DFT results

We ran DFT-r2SCAN on B3 beryllium telluride(1 1 0) and found that its semilocal ionisation energy is 5.42 eV and its semilocal electron affinity is 3.05 eV.